DFT results

a mean-field microkinetic model on r2SCAN+rVV10//rev-vdW-DF2 (worse than guessing on published processes) run on thermal ALD of rhodium on Rh(111) (precursor Rh(EtCp)(1,5-COD), first co-reactant O2, second co-reactant H2), doses: 10 Pa for 2 s then 100 Pa for 10 s then 100 Pa for 10 s, with 5 s purges, cod: 1,5-cyclooctadiene (remark: this model missed its lab check; the model has no sink for the precursor's carbon, so any that stays limits growth; the slab's lower magnetic state isn't used; no growth of Rh; that may be false, as this functional puts deposition too far uphill) finished: net Rh growth per cycle (100 °C) = 0.00 atoms/nm²